DFT results

LAK predicts that Lu2NiSn6 in Cmmm (r2SCAN structure, axes a < c < b) has a Sharvin conductance per unit area through the (001) plane of 0.438 ×10¹⁵ S/m², a Sharvin conductance per unit area through the (100) plane of 0.494 ×10¹⁵ S/m², a Sharvin conductance per unit area through the (010) plane of 0.223 ×10¹⁵ S/m², a Sharvin conductance per unit area through the (110) plane of 0.488 ×10¹⁵ S/m², a Sharvin conductance per unit area through the (101) plane of 0.449 ×10¹⁵ S/m² and a Sharvin conductance per unit area through the (011) plane of 0.433 ×10¹⁵ S/m².